Simulation summary

crystal, space group, case, method, remark, carbon-13 contact hyperfine coupling [MHz], dipolar ¹³C hyperfine coupling constant T (A∥ = a_iso + 2T) [MHz]
3C-silicon carbide, F-43m, "aluminum-boron pair (Al_Si–B_Si), 3C polytype, charge -1, spin 1/2, about Cs symmetry, nucleus: C with 3 Si at 1.85 to 1.86 Å and 1 Al at 1.96 Å, 3.28 Å from the atom with the most spin, mean of 2 alike", r²SCAN on HSE06 geometries, in a test radical the isotropic part was over 25% off the all-electron value, 6.97, 3.79
cubic diamond (carbon), -, "cadmium on a lattice site (Cd_C), charge +1, spin 3/2, about Td symmetry, nucleus: C with 3 C at 1.49 Å and 1 Cd at 1.92 Å, with the most spin, mean of 4 alike", r²SCAN on HSE06 geometries, in a test radical the isotropic part was over 25% off the all-electron value, 27.4, 17.9